{"compound": "indium telluride chloride", "space_group": "C2/m, #12", "method": "r²SCAN+rVV10", "mean distance between the indium site and the 6 closest atoms [angstrom]": 2.952}
{"compound": "InHfTi₂N₄", "space_group": "P2/m, #10", "method": "r2SCAN", "mean distance between the indium site and the 6 closest atoms [angstrom]": 2.261}
{"compound": "YIn₂AlN₄", "space_group": "C2/m, #12", "method": "r2SCAN", "mean distance between the indium site and the 6 closest atoms [angstrom]": 2.341}
{"compound": "PbGeIn2F10", "space_group": "C2", "method": "PBEsol", "mean distance between the indium site and the 6 closest atoms [angstrom]": 2.087}
{"compound": "La2ScInO6", "space_group": "C2/m", "method": "HSE06", "mean distance between the indium site and the 6 closest atoms [angstrom]": 2.157}
{"compound": "In4Sb2Se9", "space_group": "Cm", "method": "r²SCAN+D3(BJ)", "mean distance between the indium site and the 6 closest atoms [angstrom]": 2.795}
{"compound": "InSb₃S₂Se₂Te₂", "space_group": "Cm, #8", "method": "r²SCAN+D3(BJ)", "mean distance between the indium site and the 6 closest atoms [angstrom]": 2.780}